* amorphous Ga-Zn oxide (Ga:Zn = 1:5), O atom (bonded to 2 Ga and 1 Zn; 2.88 Å from the defect) at an O vacancy (charge +2; the missing O was bonded to 1 Ga and 3 Zn; nearest metals Zn at 2.2 Å, Zn at 2.4 Å, Zn at 2.8 Å, Ga at 2.9 Å and Ga at 3.1 Å): LAK on r2SCAN geometries (remark: such values missed their lab check; a learned potential made the glass; includes a lasting rearrangement of the glass) ¹⁷O quadrupolar coupling constant C_Q 6.13 MHz
* TiTaN2 (space group I4_1/amd), interstitial F atom, most stable site, F next to 1 Ti and 2 Ta and 4 N, host N displaced off the lattice sites: r2SCAN (remark: the real crystal is probably full of vacancies, unlike this ideal one) lowest of the three local vibrational mode energies of F (host atoms fixed) 49 meV, F vibrational energy ħω (middle of three modes, frozen host lattice) 50 meV, vibrational quantum hν of F in a rigid host (stiffest of three modes) 59 meV
* single Cd adatom on a free-standing pristine 1T-PtS2 monolayer, where it lands, in a periodic sheet of 48 atoms: r2SCAN+rVV10 energy of the highest occupied state referenced to the atom-side vacuum level -5.45 eV, LUMO energy referenced to vacuum at the atom-bearing face -4.29 eV
* oxygen vacancy in amorphous In–Ga–Zn–O (In:Ga:Zn = 3:1:1), 168-atom sample no. 6: HSE06 (relaxed in HSE06) + transition-state theory with r2SCAN prefactors (remark: a learned potential made the glass; not checked against measurements) log10 of the diffusion prefactor in cm²/s (charge +2, 100 to 400 °C) 0.4